Compound	Symmetry	Theory	Enthalpy of formation [eV/atom]
A15 V3Pd	Pm-3n, no. 223	r2SCAN	-0.1